Calculated properties

RuTa2Ti [Immm] by optB88-vdW → heat of formation -0.34 eV atom⁻¹
GaCu2Mn [P4/mmm] by r2SCAN+rVV10 (remark: not the ground state; doubtful: it includes the strain energy of another functional's geometry) → heat of formation -0.11 eV atom⁻¹
CoNbTi4 [P4/mmm] by HSE06 → heat of formation -0.10 eV atom⁻¹
MgCa3O4 [Cmmm] by PBEsol → heat of formation -2.90 eV atom⁻¹
InSb3STe5 [Cm] by PBEsol+D3(BJ) (remark: doubtful: it includes the strain energy of another functional's geometry) → heat of formation -0.14 eV atom⁻¹
Au6Cs2Se3S [Cm] by r2SCAN → heat of formation -0.55 eV atom⁻¹
AgYS2 [P3m1] by PET-OMAD-S (machine-learned potential) → heat of formation -1.37 eV atom⁻¹
ScYCa4Se6 [C2/m] by MACE-MPA-0 (machine-learned potential) → heat of formation -1.89 eV atom⁻¹
Mg2Rb2AsSb [P4mm] by PBEsol → heat of formation -0.62 eV atom⁻¹
MgPt2Sc3 [P4/mmm] by PBEsol → heat of formation -0.84 eV atom⁻¹
BiCu3Mg2 [R-3m] by PBEsol → heat of formation 0.02 eV atom⁻¹
RuCaSr3N4 [P1] by PBEsol → heat of formation -0.57 eV atom⁻¹